Relaxed structures from a DFT study of a Si dangling bond (backed by one Ge, one O and one Si) near the interface of HfO2/SiO2 on Si0.5Ge0.5(001) strained to Si

They can include metastable forms and reference structures, such as a clean host or a free molecule. Learned potentials proposed many of the starting structures, and made any amorphous part.

A reaction's end (Ge40H5Hf33O130Si82, charge +1), relaxed in r2SCAN:
290
Lattice="10.8885 0 0 0 10.8885 0 1.0953 -0.3708 38.3968" pbc="T T T"
O 2.852 2.742 0.022
O 8.317 8.119 0.07
Si 9.468 9.265 0.139
Si 4.041 3.854 0.16
Si 1.977 7.046 0.236
Si 4.043 9.432 0.226
Si 1.598 1.734 0.268
Si 7.218 6.958 0.345
Si 7.492 1.802 0.422
Si 9.126 3.612 0.434
Si 0.21 8.099 1.436
Si 2.838 0.086 1.493
Si 5.654 2.742 1.54
Ge 5.608 8.219 1.53
Si 8.485 0.039 1.568
Si 3.035 5.483 1.574
Ge 0.077 2.79 1.677
Si 8.314 5.402 1.681
Si 4.261 1.373 2.907
Si 9.769 6.783 2.934
Ge 1.548 9.507 2.882
Ge 7.023 9.596 2.939
Ge 1.56 4.192 2.973
Ge 4.324 6.834 3.028
Ge 9.757 1.312 3.109
Ge 6.936 4.08 3.064
Si 5.591 0.017 4.341
Si 2.922 2.739 4.299
Si 8.392 8.164 4.289
Si 8.365 2.727 4.419
Si 0.18 5.484 4.405
Si 2.93 8.217 4.354
Ge 0.265 10.831 4.447
Ge 5.642 5.477 4.493
Ge 6.985 1.349 5.761
Ge 1.623 1.402 5.798
Ge 4.195 4.084 5.794
Si 9.736 4.089 5.785
Ge 1.578 6.842 5.759
Ge 7.076 6.868 5.819
Si 4.282 9.544 5.773
Ge 9.681 9.497 5.786
Si 2.963 0.016 7.186
Si 8.363 0.017 7.172
Ge 5.62 2.73 7.179
Si 11.068 2.721 7.182
Si 8.412 5.446 7.185
Si 2.91 5.497 7.19
Si 5.628 8.19 7.186
Ge 11.081 8.163 7.211
Ge 4.277 1.373 8.631
Si 9.71 1.355 8.568
Ge 1.569 4.101 8.563
Ge 7.017 4.104 8.581
Si 4.285 6.811 8.576
Ge 9.707 6.802 8.642
Ge 7.034 9.534 8.583
Ge 1.579 9.563 8.599
Ge 5.689 0.018 10.032
Si 11.018 -0.018 9.973
Si 8.348 2.688 9.96
Si 2.957 2.806 9.992
Ge 11.096 5.43 10.041
Si 5.628 5.451 9.969
Si 2.962 8.18 9.963
Si 8.372 8.195 10.033
Ge 1.559 1.379 11.257
Si 4.351 4.101 11.419
Ge 9.613 4.087 11.383
Ge 6.975 6.812 11.385
Ge 1.601 6.854 11.4
Ge 4.304 9.522 11.408
Si 9.702 9.534 11.45
Ge 7.051 1.379 11.497
Si 2.936 0.083 12.665
Ge 10.967 2.618 12.702
Si 8.285 5.45 12.809
Si 3.063 5.559 12.754
Si 11.091 8.185 12.803
Si 8.347 -0.062 12.918
Si 5.646 2.73 12.887
Ge 5.668 8.171 12.906
Ge 1.789 3.876 13.781
Si 9.66 6.841 14.125
Ge 1.639 9.594 14.056
Si 4.308 1.256 14.179
Ge 9.739 1.257 14.299
Ge 6.975 4.111 14.33
Ge 4.228 6.872 14.397
Ge 7.042 9.504 14.477
H 1.193 4.837 14.994
Si 2.71 2.427 15.397
Si 0.553 0.159 15.534
Si 8.697 2.958 15.518
Si 10.733 5.387 15.547
Si 3.272 8.771 15.562
Si 5.087 10.393 15.555
Si 5.849 5.753 15.675
Si 8.252 7.835 15.782
O 1.573 1.379 15.911
O 9.853 4.082 15.958
O 7.069 6.758 16.087
H 0.639 6.022 16.609
O 3.022 3.346 16.692
H 5.331 0.006 16.937
O 8.17 2.209 16.857
O 11.212 10.25 16.942
O 2.493 8.659 17.024
O 5.116 5.413 17.078
O 8.962 8.06 17.246
Si 1.295 9.349 17.908
O 6.478 3.557 18.231
Si 2.574 3.373 18.264
O 9.991 5.889 18.343
Si 7.855 2.716 18.37
O 1.057 3.993 18.371
Si 5.31 4.645 18.484
Si 9.789 7.491 18.544
O 11.243 8.205 18.555
O 2.652 1.875 18.835
O 9.236 3.451 18.837
O 3.814 4.186 18.946
Si 10.502 4.481 19.011
O 1.974 10.242 19.063
O 7.435 1.492 19.302
O 5.931 5.575 19.643
Si 2.079 0.768 19.864
O 9 7.763 19.95
O 0.581 1.293 20.224
O 6.679 10.065 20.316
Si 7.543 0.537 20.596
O 10.755 4.735 20.564
O 9.146 0.268 20.747
O 2.967 0.62 21.193
Si 6.406 5.193 21.155
Si 10.399 1.042 21.389
O 7.853 4.527 21.384
Si 9.21 8.005 21.556
Hf 6.011 8.809 21.668
O 5.306 4.157 21.778
O 6.416 6.671 21.841
O 10.398 8.954 21.889
O 7.1 1.206 21.985
O 3.276 5.761 21.991
O 10.041 2.426 22.227
Hf 9.729 4.469 22.182
O 4.157 8.234 22.18
O 9.33 6.587 22.39
O 7.883 8.591 22.393
O 2.872 3.15 22.504
Si 3.909 4.373 22.533
O 1.565 7.695 22.479
O 11.045 0.282 22.666
Si 3.032 7.191 22.695
O 5.394 10.295 22.914
Hf 3.175 1.043 23.125
O 11.312 4.821 23.475
Hf 0.71 9.235 23.45
O 2.598 9.963 23.605
Hf 7.607 6.659 23.675
Hf 6.598 0.856 23.88
O 4.924 1.971 23.921
O 1.607 1.813 24.058
O 6.494 5.027 24.142
O 3.858 4.614 24.186
Hf 10.454 1.539 24.299
O 8.428 1.992 24.335
O 8.882 4.875 24.271
O 3.371 7.224 24.369
O 5.899 7.638 24.355
Hf 1.865 3.83 24.507
Hf 4.448 9.211 24.468
O 11.486 7.831 24.987
Hf 10.454 6.037 25.072
O 8.762 7.464 25.12
O 10.657 10.601 25.064
O 6.239 10.155 25.226
Hf 7.52 3.616 25.342
Hf 5.062 5.937 25.311
O 3.734 0.339 25.381
O 11.02 3.079 25.587
O 1.405 5.484 25.797
O 6.603 1.68 25.88
Hf 4.564 2.207 26.06
O 2.737 3.012 26.227
O 5.607 4.021 26.25
Hf 2.177 7.322 26.342
O 3.737 8.778 26.365
O 6.725 6.277 26.643
O 3.783 6.032 26.834
O 9.813 5.997 26.941
O 8.623 9.775 26.853
Hf 6.837 -0.245 27.096
Hf 8.321 7.593 27.119
Hf 10.542 10.422 27.122
O 1.475 0.779 27.175
O 8.018 3.762 27.23
O 1.301 9.122 27.198
Hf 3.037 10.478 27.24
O 9.945 1.456 27.358
Hf 0.959 2.718 27.491
O 4.713 0.887 27.679
O 6.522 8.81 27.886
Hf 6.532 4.919 28.217
O 1.965 6.905 28.399
O 9.994 7.947 28.352
O 7.289 1.135 28.52
O 10.411 3.916 28.531
O 2.266 3.792 28.646
Hf 8.898 2.498 28.706
O 4.93 3.662 28.767
Hf 3.399 5.474 28.819
O 8.043 6.177 28.874
Hf 9.975 5.856 29.085
O 5.247 6.385 29.172
O 2.789 9.723 29.196
O 10.642 10.336 29.203
Hf 0.854 8.514 29.309
Hf 5.623 1.884 29.533
O 0.949 1.869 29.672
O 7.321 3.475 29.729
Hf 5.793 8.323 29.719
O 5.435 10.478 29.98
O 3.756 1.506 30.224
O 11.09 6.938 30.445
Hf 2.382 2.968 30.527
O 9.3 1.883 30.599
O 2.935 5.113 30.707
O 7.408 8.198 30.699
Hf 3.634 10.361 30.845
Hf 10.923 0.492 30.913
O 9.559 4.67 31.064
O 4.427 8.466 31.213
O 0.939 9.363 31.216
O 5.874 2.508 31.565
Hf 7.952 3.245 31.721
O 1.971 0.86 31.927
O 1.08 3.692 31.974
Si 10.6 4.505 32.28
Si 7.734 8.404 32.268
O 3.524 3.381 32.399
O 7.1 4.929 32.407
O 9.194 7.845 32.539
Hf 11.186 7.869 32.47
O 9.904 0.095 32.603
O 2.417 7.214 32.587
O 7.482 9.954 32.633
Si 4.855 2.602 32.841
Hf 2.536 5.186 32.782
O 11.256 5.814 32.95
O 7.827 1.708 32.957
O 3.238 9.838 33.02
O 6.522 7.592 33.086
Si 8.429 0.247 33.243
O 4.286 1.119 33.214
Si 2.773 0.476 33.314
O 4.747 5.943 33.269
Hf 4.08 7.952 33.282
O 9.785 3.579 33.377
Si 6.397 5.938 33.419
O 5.461 3.321 34.176
O 11.223 8.716 34.266
O 1.95 0.775 34.634
O 2.459 5.194 34.746
O 7.207 5.839 34.835
O 8.284 0.062 34.868
Si 10.005 3.43 35.037
O 3.441 7.613 35.144
O 11.528 2.876 35.393
O 8.808 2.51 35.581
O 9.67 4.912 35.575
O 9.284 7.465 35.582
O 3.508 2.54 35.662
Si 5.134 2.796 35.7
Si 10.783 8.133 35.695
O 6.215 1.566 35.84
Si 1.978 1.952 35.757
Si 8.517 6.051 35.784
Si 2.467 6.448 35.762
Si 7.828 1.24 35.872
O 11.85 6.976 36.069
O 10.84 9.213 36.946
O 5.469 3.791 36.956
O 1.889 1.251 37.22
O 2.897 5.875 37.229
O 7.916 5.951 37.294
O 8.159 0.776 37.377
H 5.747 9.612 37.385
H 10.707 3.667 37.505
O 4.015 7.943 38.214

A reaction's end (Ge40H5Hf33O130Si82, charge +1), relaxed in r2SCAN:
290
Lattice="10.8885 0 0 0 10.8885 0 1.0953 -0.3708 38.3968" pbc="T T T"
O 2.841 2.747 0.02
O 8.305 8.127 0.067
Si 9.459 9.269 0.137
Si 4.031 3.858 0.159
Si 1.968 7.049 0.237
Si 4.033 9.435 0.225
Si 1.589 1.736 0.266
Si 7.209 6.962 0.343
Si 7.483 1.805 0.422
Si 9.116 3.616 0.433
Si 0.199 8.103 1.433
Si 2.828 0.09 1.492
Si 5.644 2.746 1.538
Ge 5.597 8.22 1.528
Si 8.475 0.043 1.568
Si 3.024 5.486 1.576
Ge 0.067 2.792 1.674
Si 8.304 5.407 1.68
Si 4.249 1.379 2.905
Si 9.757 6.79 2.932
Ge 1.535 9.513 2.879
Ge 7.01 9.601 2.937
Ge 1.547 4.194 2.973
Ge 4.311 6.84 3.028
Ge 9.745 1.318 3.108
Ge 6.923 4.086 3.061
Si 5.577 0.022 4.338
Si 2.91 2.743 4.299
Si 8.378 8.169 4.289
Si 8.351 2.734 4.416
Si 0.164 5.491 4.401
Si 2.916 8.224 4.351
Ge 0.253 10.836 4.446
Ge 5.629 5.482 4.492
Ge 1.608 1.408 5.798
Ge 6.97 1.356 5.755
Ge 4.184 4.089 5.794
Si 9.714 4.103 5.782
Ge 1.564 6.845 5.754
Ge 7.059 6.875 5.82
Ge 9.668 9.504 5.784
Si 4.265 9.553 5.769
Si 2.948 0.022 7.188
Si 8.347 0.026 7.165
Ge 5.609 2.735 7.18
Si 11.052 2.739 7.171
Si 2.896 5.502 7.188
Si 8.386 5.452 7.192
Si 5.607 8.198 7.182
Ge 11.067 8.165 7.205
Si 9.691 1.379 8.549
Ge 4.262 1.385 8.632
Ge 1.552 4.11 8.562
Ge 6.992 4.112 8.597
Si 4.267 6.817 8.576
Ge 9.691 6.81 8.639
Ge 7.012 9.545 8.573
Ge 1.564 9.56 8.595
Si 11.008 0.012 9.935
Ge 5.674 0.028 10.031
Si 8.338 2.7 9.967
Si 2.94 2.816 9.993
Ge 11.078 5.442 10.042
Si 5.585 5.451 9.985
Si 2.944 8.176 9.971
Si 8.351 8.206 10.019
Ge 1.545 1.378 11.238
Ge 9.63 4.073 11.397
Ge 6.954 6.82 11.374
Ge 1.578 6.855 11.417
Ge 4.293 9.524 11.404
Si 9.664 9.599 11.396
Ge 7.024 1.402 11.497
Si 4.285 4.127 11.451
Si 2.925 0.091 12.65
Ge 11.019 2.624 12.709
Si 11.064 8.276 12.728
Si 8.263 5.437 12.792
Si 2.972 5.536 12.834
Si 8.33 -0.035 12.912
Si 5.611 2.75 12.88
Ge 5.653 8.17 12.904
Ge 1.657 3.951 13.988
Si 9.558 6.992 13.998
Ge 1.623 9.614 14.05
Si 4.291 1.265 14.165
Ge 9.746 1.273 14.278
Ge 6.947 4.116 14.332
Ge 4.213 6.879 14.393
H 10.744 6.097 14.504
Ge 7.041 9.504 14.467
Si 2.709 2.425 15.406
Si 0.545 0.172 15.542
Si 8.674 2.954 15.499
Si 11.134 4.939 15.538
Si 3.267 8.779 15.547
Si 5.08 10.401 15.535
Si 5.835 5.766 15.678
Si 8.251 7.837 15.809
O 1.579 1.373 15.944
O 9.781 4.14 15.928
O 7.069 6.76 16.084
H 0.743 5.875 16.552
O 3.104 3.281 16.728
O 8.176 2.205 16.85
H 5.327 0.01 16.918
O 11.202 10.249 16.943
O 2.495 8.673 17.013
O 5.113 5.433 17.09
O 8.984 8.038 17.254
Si 1.301 9.359 17.904
O 6.494 3.57 18.215
Si 2.615 3.348 18.281
O 1.078 3.955 18.338
O 10.067 5.882 18.338
Si 7.866 2.72 18.362
Si 5.323 4.652 18.487
Si 9.825 7.472 18.546
O 11.263 8.211 18.56
O 9.253 3.453 18.819
O 2.69 1.87 18.891
O 3.832 4.194 18.965
Si 10.533 4.463 19.004
O 1.985 10.245 19.06
O 7.441 1.507 19.307
O 5.954 5.575 19.647
Si 2.093 0.754 19.889
O 9.024 7.736 19.948
O 0.594 1.284 20.238
O 6.688 10.069 20.317
Si 7.55 0.544 20.596
O 10.791 4.696 20.559
O 9.153 0.271 20.745
O 2.97 0.586 21.22
Si 6.425 5.189 21.158
Si 10.406 1.036 21.398
O 7.873 4.525 21.383
Si 9.23 7.995 21.552
Hf 6.027 8.807 21.667
O 5.325 4.152 21.781
O 6.432 6.666 21.846
O 10.418 8.946 21.879
O 7.108 1.206 21.989
O 3.293 5.753 21.994
O 10.051 2.421 22.236
Hf 9.751 4.464 22.18
O 4.174 8.228 22.184
O 9.351 6.58 22.392
O 7.902 8.584 22.385
O 2.892 3.138 22.508
Si 3.927 4.364 22.536
O 1.581 7.687 22.48
O 11.042 0.272 22.676
Si 3.049 7.183 22.696
O 5.411 10.287 22.918
Hf 3.188 1.034 23.145
O 11.33 4.817 23.475
Hf 0.722 9.226 23.45
O 2.609 9.95 23.618
Hf 7.623 6.652 23.674
Hf 6.611 0.852 23.885
O 4.941 1.968 23.928
O 1.614 1.808 24.06
O 6.509 5.022 24.145
O 3.873 4.606 24.189
Hf 10.462 1.532 24.307
O 8.438 1.983 24.341
O 8.898 4.867 24.27
O 3.386 7.215 24.371
O 5.915 7.632 24.358
Hf 1.878 3.825 24.509
Hf 4.464 9.201 24.469
O 11.498 7.823 24.987
Hf 10.467 6.028 25.075
O 8.775 7.457 25.121
O 10.668 10.592 25.069
O 6.248 10.151 25.232
Hf 7.534 3.61 25.344
Hf 5.076 5.932 25.313
O 3.743 0.34 25.38
O 11.031 3.078 25.589
O 1.418 5.478 25.799
O 6.616 1.675 25.887
Hf 4.578 2.204 26.067
O 2.748 3.006 26.228
O 5.621 4.018 26.251
Hf 2.19 7.317 26.343
O 3.748 8.774 26.365
O 6.736 6.273 26.645
O 3.796 6.028 26.835
O 9.824 5.991 26.943
O 8.63 9.769 26.856
Hf 6.845 -0.25 27.101
Hf 8.331 7.588 27.12
Hf 10.549 10.416 27.125
O 1.483 0.774 27.176
O 8.03 3.758 27.233
O 1.311 9.116 27.198
Hf 3.045 10.474 27.238
O 9.952 1.452 27.356
Hf 0.968 2.713 27.492
O 4.723 0.879 27.681
O 6.529 8.805 27.889
Hf 6.542 4.915 28.219
O 1.976 6.9 28.4
O 10.005 7.944 28.351
O 7.298 1.13 28.526
O 10.42 3.911 28.533
O 2.274 3.786 28.647
Hf 8.907 2.492 28.707
O 4.939 3.654 28.764
Hf 3.409 5.468 28.82
O 8.053 6.174 28.875
Hf 9.985 5.851 29.086
O 5.257 6.378 29.175
O 2.797 9.721 29.195
O 10.649 10.332 29.205
Hf 0.864 8.51 29.31
Hf 5.631 1.879 29.536
O 0.954 1.864 29.672
O 7.329 3.47 29.73
Hf 5.798 8.318 29.72
O 5.442 10.476 29.984
O 3.761 1.503 30.224
O 11.099 6.935 30.445
Hf 2.387 2.964 30.529
O 9.308 1.881 30.602
O 2.941 5.109 30.707
O 7.413 8.195 30.699
Hf 3.64 10.358 30.846
Hf 10.929 0.489 30.915
O 9.564 4.669 31.062
O 4.43 8.463 31.213
O 0.946 9.36 31.217
O 5.878 2.508 31.566
Hf 7.957 3.244 31.722
O 1.976 0.859 31.927
O 1.082 3.69 31.974
Si 10.604 4.504 32.279
Si 7.738 8.401 32.268
O 3.526 3.377 32.4
O 7.102 4.927 32.404
O 9.198 7.84 32.538
Hf 11.19 7.867 32.471
O 9.907 0.092 32.604
O 2.419 7.212 32.587
O 7.487 9.95 32.633
Si 4.858 2.602 32.842
Hf 2.54 5.184 32.783
O 7.83 1.705 32.955
O 11.26 5.812 32.95
O 3.242 9.837 33.021
O 6.524 7.589 33.084
Si 8.432 0.244 33.243
O 4.291 1.118 33.216
Si 2.778 0.475 33.314
O 4.748 5.941 33.267
Hf 4.083 7.95 33.283
O 9.784 3.579 33.375
Si 6.398 5.936 33.417
O 5.462 3.323 34.176
O 11.223 8.717 34.265
O 1.95 0.775 34.632
O 2.459 5.194 34.747
O 7.206 5.837 34.834
O 8.283 0.062 34.868
Si 10.003 3.43 35.035
O 3.442 7.612 35.144
O 11.526 2.876 35.389
O 8.805 2.51 35.578
O 9.669 4.912 35.573
O 9.282 7.465 35.579
O 3.505 2.541 35.66
Si 5.132 2.798 35.7
Si 10.78 8.135 35.694
O 6.212 1.567 35.839
Si 1.976 1.953 35.755
Si 8.515 6.051 35.782
Si 2.465 6.449 35.762
Si 7.825 1.241 35.87
O 11.849 6.978 36.067
O 10.834 9.215 36.943
O 5.463 3.793 36.956
O 1.883 1.252 37.217
O 2.892 5.877 37.23
O 7.912 5.952 37.291
O 8.155 0.778 37.376
H 5.738 9.614 37.383
H 10.695 3.67 37.503
O 4.005 7.947 38.214

A reaction's end (Ge40H5Hf33O130Si82, charge +1), relaxed in r2SCAN:
290
Lattice="10.8885 0 0 0 10.8885 0 1.0953 -0.3708 38.3968" pbc="T T T"
O 2.836 2.746 0.025
O 8.299 8.124 0.071
Si 9.455 9.265 0.14
Si 4.027 3.856 0.163
Si 1.962 7.046 0.238
Si 4.025 9.435 0.232
Si 1.583 1.736 0.269
Si 7.204 6.96 0.346
Si 7.479 1.804 0.423
Si 9.11 3.615 0.438
Si 0.193 8.098 1.439
Si 2.82 0.089 1.499
Si 5.638 2.743 1.543
Ge 5.591 8.219 1.532
Si 8.469 0.04 1.57
Si 3.018 5.484 1.579
Ge 0.061 2.792 1.681
Si 8.297 5.405 1.686
Si 4.242 1.377 2.913
Si 9.751 6.786 2.941
Ge 1.528 9.51 2.885
Ge 7.005 9.599 2.942
Ge 1.541 4.196 2.981
Ge 4.305 6.838 3.032
Ge 9.737 1.315 3.112
Ge 6.915 4.083 3.067
Si 5.571 0.02 4.346
Si 2.902 2.742 4.306
Si 8.372 8.167 4.296
Si 8.343 2.729 4.421
Si 0.158 5.488 4.416
Si 2.91 8.222 4.358
Ge 5.62 5.48 4.497
Ge 0.243 10.833 4.452
Ge 1.599 1.406 5.803
Ge 6.964 1.353 5.767
Ge 4.175 4.088 5.803
Si 9.706 4.092 5.792
Ge 1.56 6.848 5.767
Ge 7.053 6.871 5.824
Si 4.259 9.55 5.778
Ge 9.661 9.5 5.793
Si 2.939 0.021 7.193
Si 8.339 0.019 7.177
Ge 5.601 2.736 7.189
Si 11.041 2.726 7.185
Si 8.38 5.445 7.196
Si 2.889 5.5 7.2
Si 5.603 8.193 7.189
Ge 11.061 8.168 7.221
Ge 4.25 1.383 8.637
Si 9.682 1.362 8.572
Ge 1.535 4.109 8.567
Ge 6.985 4.112 8.607
Si 4.265 6.816 8.586
Ge 9.686 6.8 8.643
Ge 7.006 9.536 8.587
Ge 1.557 9.572 8.613
Ge 5.66 0.024 10.032
Si 10.99 -0.001 9.981
Si 8.326 2.693 9.975
Si 2.925 2.819 9.992
Si 5.586 5.454 10
Si 2.938 8.18 9.975
Si 8.349 8.19 10.028
Ge 11.067 5.435 10.058
Ge 1.54 1.391 11.26
Si 4.274 4.125 11.445
Ge 9.608 4.068 11.413
Ge 6.965 6.813 11.401
Ge 1.58 6.854 11.417
Ge 4.288 9.52 11.412
Si 9.674 9.532 11.436
Ge 7.016 1.385 11.498
Si 2.908 0.082 12.651
Ge 11.002 2.64 12.745
Si 8.268 5.43 12.838
Si 2.982 5.553 12.827
Si 11.067 8.199 12.797
Si 8.319 -0.074 12.896
Si 5.587 2.744 12.86
Ge 5.662 8.181 12.914
Ge 1.626 4.063 14.051
Ge 1.607 9.614 14.058
Si 4.238 1.301 14.15
Si 9.646 6.886 14.16
Ge 9.713 1.236 14.263
Ge 6.893 4.103 14.329
Ge 4.208 6.906 14.394
Ge 7.024 9.524 14.487
Si 10.696 5.056 15.061
Si 2.657 2.46 15.415
Si 0.521 0.176 15.543
Si 8.57 2.861 15.478
Si 3.273 8.822 15.544
Si 5.064 10.456 15.53
Si 5.811 5.775 15.682
O 9.717 4.034 15.841
Si 8.226 7.841 15.81
O 1.533 1.401 15.929
O 7.051 6.756 16.094
O 3.131 3.255 16.741
H 2.366 5.871 16.733
H 5.299 0.06 16.916
O 8.123 2.131 16.853
O 2.526 8.754 17.021
O 11.196 10.275 16.958
O 5.082 5.447 17.091
H 1.958 6.289 17.193
O 8.96 8.056 17.256
Si 1.306 9.388 17.909
O 6.48 3.579 18.168
O 10.156 5.881 18.183
Si 7.844 2.724 18.344
Si 2.623 3.331 18.289
O 1.088 3.907 18.347
Si 5.313 4.655 18.478
Si 9.852 7.454 18.495
O 11.281 8.208 18.523
O 9.235 3.483 18.739
O 2.722 1.851 18.896
Si 10.538 4.466 18.927
O 3.831 4.189 18.974
O 1.964 10.246 19.096
O 7.42 1.556 19.342
O 5.961 5.565 19.638
Si 2.104 0.759 19.906
O 9.073 7.657 19.922
O 0.615 1.315 20.252
O 6.696 10.082 20.309
O 10.732 4.742 20.49
Si 7.559 0.554 20.598
O 9.166 0.289 20.707
O 2.982 0.584 21.235
Si 6.425 5.188 21.152
Si 10.407 1.049 21.389
O 7.875 4.532 21.387
Si 9.257 7.976 21.52
Hf 6.037 8.814 21.659
O 5.328 4.149 21.776
O 6.427 6.667 21.835
O 10.435 8.945 21.837
O 7.138 1.193 22.007
O 3.302 5.756 21.986
Hf 9.765 4.475 22.148
O 10.052 2.433 22.226
O 4.181 8.234 22.175
O 7.922 8.571 22.34
O 9.376 6.581 22.395
O 2.896 3.141 22.51
Si 3.932 4.367 22.533
O 1.589 7.688 22.469
O 11.02 0.271 22.671
Si 3.057 7.187 22.686
O 5.423 10.288 22.917
Hf 3.195 1.038 23.157
Hf 0.722 9.227 23.431
O 11.336 4.816 23.455
O 2.607 9.951 23.615
Hf 7.63 6.65 23.654
Hf 6.616 0.851 23.895
O 4.951 1.975 23.931
O 1.61 1.809 24.05
O 6.513 5.027 24.138
O 3.876 4.613 24.184
Hf 10.46 1.536 24.302
O 8.44 1.987 24.343
O 8.902 4.867 24.257
O 5.924 7.636 24.344
O 3.393 7.22 24.361
Hf 1.881 3.828 24.5
Hf 4.468 9.2 24.461
O 11.498 7.828 24.971
Hf 10.468 6.031 25.058
O 8.772 7.458 25.108
O 10.669 10.596 25.063
O 6.247 10.151 25.236
Hf 7.54 3.617 25.337
Hf 5.082 5.939 25.306
O 3.745 0.346 25.372
O 11.034 3.084 25.583
O 1.42 5.484 25.783
O 6.621 1.676 25.893
Hf 4.585 2.211 26.071
O 2.751 3.008 26.22
O 5.626 4.023 26.244
Hf 2.189 7.32 26.332
O 3.75 8.777 26.356
O 6.737 6.278 26.641
O 3.797 6.032 26.827
O 9.828 5.996 26.929
O 8.632 9.771 26.851
Hf 6.846 -0.249 27.104
Hf 8.334 7.59 27.11
Hf 10.551 10.419 27.118
O 1.486 0.777 27.17
O 8.033 3.762 27.228
O 1.312 9.118 27.19
Hf 3.047 10.475 27.231
O 9.955 1.455 27.352
Hf 0.97 2.715 27.485
O 4.725 0.876 27.678
O 6.532 8.804 27.888
Hf 6.544 4.916 28.212
O 10.007 7.946 28.344
O 1.974 6.9 28.39
O 7.302 1.13 28.529
O 10.424 3.915 28.527
O 2.278 3.787 28.64
Hf 8.91 2.496 28.703
O 4.942 3.649 28.751
Hf 3.407 5.471 28.811
O 8.057 6.175 28.866
Hf 9.989 5.855 29.076
O 5.257 6.377 29.169
O 2.799 9.721 29.188
O 10.652 10.334 29.199
Hf 0.866 8.512 29.304
Hf 5.633 1.879 29.535
O 0.957 1.867 29.668
O 7.331 3.473 29.727
Hf 5.799 8.317 29.717
O 5.442 10.475 29.98
O 3.764 1.505 30.222
O 11.1 6.939 30.44
Hf 2.389 2.967 30.524
O 9.312 1.884 30.598
O 2.943 5.111 30.7
O 7.413 8.192 30.698
Hf 3.639 10.358 30.841
Hf 10.931 0.491 30.91
O 9.566 4.671 31.059
O 4.43 8.463 31.21
O 0.951 9.362 31.212
O 5.88 2.511 31.565
Hf 7.96 3.247 31.718
O 1.977 0.861 31.925
O 1.085 3.693 31.969
Si 10.606 4.506 32.275
Si 7.739 8.402 32.266
O 3.528 3.381 32.396
O 7.105 4.929 32.405
O 9.2 7.843 32.536
Hf 11.192 7.871 32.467
O 9.909 0.092 32.599
O 2.421 7.215 32.585
O 7.488 9.952 32.63
Si 4.86 2.605 32.84
Hf 2.542 5.187 32.778
O 11.262 5.815 32.946
O 7.834 1.707 32.951
O 3.245 9.84 33.018
O 6.527 7.591 33.085
Si 8.434 0.245 33.24
O 4.291 1.122 33.216
Si 2.779 0.477 33.312
O 4.75 5.943 33.264
Hf 4.084 7.953 33.281
O 9.789 3.582 33.373
Si 6.4 5.938 33.416
O 5.46 3.326 34.177
O 11.222 8.717 34.265
O 1.952 0.776 34.631
O 2.462 5.195 34.742
O 7.206 5.838 34.835
O 8.285 0.064 34.865
Si 10.004 3.431 35.034
O 3.444 7.612 35.142
O 11.527 2.876 35.391
O 8.806 2.512 35.576
O 9.669 4.913 35.574
O 9.282 7.464 35.581
O 3.505 2.54 35.662
Si 5.132 2.798 35.7
Si 10.781 8.133 35.693
O 6.214 1.568 35.837
Si 1.976 1.952 35.755
Si 8.515 6.05 35.783
Si 2.467 6.448 35.759
Si 7.826 1.242 35.868
O 11.85 6.977 36.064
O 10.834 9.21 36.947
O 5.461 3.79 36.96
O 1.881 1.252 37.219
O 2.892 5.877 37.228
O 7.912 5.95 37.293
O 8.155 0.781 37.375
H 5.73 9.617 37.39
H 10.69 3.67 37.509
O 3.997 7.948 38.219
